Computed values

formula  space group  theory  result
CsRbTe2O2F10  P1  HSE06  calculated SOC-corrected band gap 4.97 eV
MnGd16Si7O40  P1  HSE06  calculated SOC-corrected band gap 2.93 eV
Sn10RhGe4SbO32  Fmm2  HSE06  calculated SOC-corrected band gap 1.94 eV; calculated density 6.83 g/cm³; energy above the convex hull of competing phases 36 meV/atom
Cu7K40AsO16Se8  Fmm2  HSEsol  calculated SOC-corrected band gap 1.35 eV; calculated density 2.59 g/cm³; energy above the convex hull of competing phases 17 meV/atom